Computed values

1. Al-doped SiGe (F-43m, 8.7×10²⁰ cm⁻³, 3.7% of Ge sites substituted), ordered alloy, neutral dopants in a periodic supercell, undoped r2SCAN lattice parameters, without SOC: TASK on r2SCAN geometries (remark: not checked against measurements) EV − EF 0.353 eV, conduction band edge energy measured from the Fermi level 1.385 eV
2. an isolated pair of neutral Zr and Lu atoms, lowest electronic state found, relative to the separate atoms: scalar-relativistic r2SCAN (remark: not checked against measurements; r2SCAN's free Zr atom has a configuration that isn't the lowest in CCSD(T)) interaction energy ΔE_int at 1.8 Å 4.243 eV, interaction energy ΔE_int at 2 Å 0.697 eV, interaction energy ΔE_int at 2.2 Å -0.760 eV, interaction energy ΔE_int at 2.4 Å -1.559 eV
3. the gas-phase dissociation BH2Br → BHBr + H: CCSD(T)//ωB97X-D3(BJ) (remark: not checked against measurements) D_0 4.42 eV
4. aqueous cleavage of the Si-Si bond of SiH-Si at a corner of a ten-atom cage cut from silicon and capped with H, as on a (111) face (a cluster model of silicon) by water, associative route in pure H₂O, 3 explicit waters in addition to the reactants: ωB97M-V/C-PCM//B3LYP-D4 (remark: this method missed its lab check) overall free-energy barrier ΔG‡ (25 °C, largest climb from the reactants or any earlier minimum) 151.5 kJ mol⁻¹, log10(k_Eyring/s⁻¹) per bond at 25 °C in pure water -13.8
5. slab model of the monoclinic ZrO2 (-101) surface (P21/c, free-standing, 8 cation layers), surface peroxide formed by adding 3 O to each face of the 35 Å² cell: LDA on r2SCAN+rVV10 geometries (remark: not checked against measurements) surface energy γ (mean of both faces, relative to the crystal and free O2 at 0 K) 1.63 J/m^2, total energy referenced to the bulk monoclinic (P21/c) crystal and isolated O2 molecules at T = 0 K 450.8 meV per cation, energy change on O2 uptake by the bare film to form peroxide, per oxygen atom added (negative if favored) 0.086 eV, abs. face-to-face vacuum-level offset 0.00 eV
6. interstitial H atom near the interface of a Si4O5N2 layer on Si(001), depth 5.5 Å in Si (interface 1), bonded to 2 Si in charge state +1 and to 1 Si in charge state -1: HISS (remark: one site in one model; its depth differs with its charge; the same calculation in HSE06 missed its lab check) effective electron correlation energy, U_eff, of the defect in charge state 0 -0.07 eV
7. gaseous V(OH), name: hydroxovanadium: ωB97X-D3(BJ) zero-point energy 0.318 eV
8. α-cristobalite SiO2(101) with 4.9 single silanols per nm², Cl atom (in AlClH2N; bonded to Al) of the adsorbed product of the step O-AlCl2* + NH3 → O-AlCl(NH2)* + HCl (earlier: AlCl3 monomer binds at O-H and loses Cl as HCl), coverage 0.61 per nm²: PBEsol ΔSCF on r2SCAN+rVV10 geometries (remark: its lab check passed, but had no case like this; the product may have lower forms) Cl 2p3/2 BE (vs. E_vac of the adsorbate-free surface, one-point calibration to experiment) 205.08 eV
9. BaSnO3 crystallized in a perovskite lattice, stress-free, space group Pm-3m, pseudocubic axes a ≤ b ≤ c, single domain at 0 K and fixed strain: r2SCAN+rVV10 with PBEsol's Born charges and ε∞ (remark: not checked against measurements) differential permittivity along b averaged over fields from −1 to +1 MV/cm 18.3, induced polarization ΔP along b at E = 1 MV/cm 1.54 μC cm⁻², energy storage density at 1 MV/cm along b 0.77 J/cm³
10. amorphous In-Ga-O with In:Ga = 1:1, O atom (bonded to 2 In and 2 Ga at 1.94 to 2.42 Å), quenched, defect-free, sample ID 1: LAK on r2SCAN geometries (remark: such values missed their lab check; a learned potential made the glass) C_Q(¹⁷O) 2.90 MHz
11. P42/nmc-phase Hf0.5Zr0.5O2 whose cation sites are 3.12% Ba and whose O sites are 1.56% vacant, the vacancies compensating the dopant, in-plane lattice fixed to the polar phase's (001) plane at -2% biaxial strain, most stable orientation of this phase, one Zr16Hf15BaO63 special quasirandom structure: r2SCAN+rVV10 (remark: not checked against measurements; the tetragonal cell is distorted, and is tetragonal only on average) direction-averaged optical permittivity 4.91
12. non-crystalline InGaZnO4 formed by cooling at 270 kelvin per picosecond, O atom (bonded to 2 In and 1 Ga; 2.74 Å from the defect) at an O vacancy (charge 0; the missing O was bonded to 2 In and 1 Ga; nearest metals Ga at 1.6 Å, In at 1.7 Å, In at 2.5 Å, In at 3.5 Å and In at 3.5 Å): r²SCAN (remark: such values missed their lab check; a learned potential made the glass) C_Q(¹⁷O) 3.51 MHz, quadrupole asymmetry parameter η 0.71
13. the gas-phase dissociation GaClI⁻ → GaI + Cl⁻: ωB97M-V//ωB97X-D3(BJ) (remark: not checked against measurements) dissociation energy at 0 K 1.74 eV
14. an extra Ru atom in phosphosilicate glass with one P to eight Si, charge -1, Fermi level at mid-gap, mean over cells' lowest sites: r²SCAN (remark: not checked against measurements; the glass is a bond-switching model) heat of solution relative to bulk Ru 5.22 eV, dissolution energy with respect to a free Ru atom -1.05 eV
15. GaAs (F-43m) with Sn on 1.56% of the Ga sites (3.4×10²⁰ cm⁻³), periodic array of neutral dopants, at the undoped r2SCAN lattice, no spin-orbit coupling: r²SCAN (remark: the same calculation in HSE06 missed its lab check; the Fermi level is uncertain; the sampled k-points may miss some valleys) height of the Fermi level above the valence band top 1.530 eV, upward shift of the absorption onset energy 0.647 eV
16. amorphous Ga2O3, O atom (bonded to 3 Ga; 3.29 Å from the defect) at an O vacancy (charge +2; the missing O was bonded to 2 Ga; nearest metals Ga at 2.4 Å, Ga at 2.7 Å, Ga at 3.0 Å, Ga at 3.3 Å and Ga at 3.5 Å): r²SCAN (remark: not checked against measurements; a learned potential made the glass; without the cell's charged background, about 0.2 eV higher per unit of positive charge; with the core hole its sign may differ) O 1s XPS binding energy shift (initial-state approximation) referenced to the mean of all O sites in the defect-free film 0.26 eV, O 1s binding energy shift in the initial-state approximation, relative to the same atom without the defect 0.16 eV
17. formation of [PtCl6]²⁻ from [PtCl5(OH)]²⁻, Cl⁻ and H⁺ in aqueous solution with release of H2O: DLPNO-CCSD(T)/CBS//B3LYP-D4 plus ωB97M-V/SMD solvation with no outer waters and a literature proton hydration energy (remark: not checked against measurements, and ωB97M-V/SMD's mean absolute error on binding constants is 8.1 log units) log K value for the reaction at 25 °C 15.0
18. C (Fd-3m), ordered substitutional alloy with Ga occupying 1/16 of the C sites, C15Ga (F-43m), uncharged cell: r²SCAN average lattice constant a (per host unit cell) 3.711 Å, volume difference from the pure host crystal per gallium atom 12.1 Å3
19. slab model of the monoclinic HfO2 (-111) surface (P21/c, free-standing, 2 cation layers), zero adsorbate coverage: r2SCAN+rVV10 (remark: not checked against measurements) out-of-plane distance between metal-ion layers 1 and 2, numbered from each free surface and averaged over the two 3.161 Å
20. Ag (Fm-3m), substitutional In-Pt pair (both on Ag sites), 108-site cell, d_pair = 4.14 Å, site-to-site distance 4.11 Å, 4 host neighbors in common: r²SCAN nearest Pt–Ag separation 2.88 Å, distance of the platinum atom from its nominal lattice position 0.02 Å
21. gas-phase reaction Ti(N(CH3)2)4 → Ti(N(CH3)2)3 + N(CH3)2: RPBE//PBE0-D3(BJ) (remark: not checked against measurements) enthalpy change for the reaction at 298 K 277.8 kJ mol⁻¹
22. electron ionization of gaseous Mo(CO)2(NH3) with neutral loss of Mo(CO)2 to leave NH3⁺ and 2 free electrons: CCSD(T)//ωB97X-D3(BJ) (remark: not checked against measurements; some of this molecule's thresholds have a large triples correction; a ground state's spin is unsure) 0 K thermochemical threshold energy 11.52 eV
23. Pca2_1 Hf0.5Zr0.5O2 (101) slab in vacuum (4 cation layers), spontaneous polarization along c, Hf/Zr/Hf/Zr plane sequence, 1 OH⁻/37 Å² added to the + face, 1 H⁺/37 Å² to the − face: HSE06 on r2SCAN+rVV10 geometries (remark: not checked against measurements; sensitive to the arrangement of H) vacuum level (VL) offset of the +P face with respect to the −P face -0.16 eV, Δ(E_vac − E_VBM) relative to the bare film (bulk VBM, mean of the two faces) -0.10 eV
24. Cl atom elimination from WFCl upon gas-phase electron capture to leave the WF⁻ anion: PBE0-D3(BJ)//ωB97X-D3(BJ) (remark: not checked against measurements; a ground state's spin is unsure) 0 K thermochemical threshold energy 3.53 eV